| Formula | Space group | Case | Functional | Remark | Result |
|---|---|---|---|---|---|
| MgPd<sub>5</sub>Al<sub>4</sub> | #123 | -3% biaxial strain in the (100) plane, other dimensions held | SCAN | - | calculated bandgap 0.00 eV |
| SnSiO<sub>4</sub> | #160 | - | PBEsol+D3(BJ) | doubtful | reciprocal of the direction-averaged inverse hole effective mass 2.761 m0 |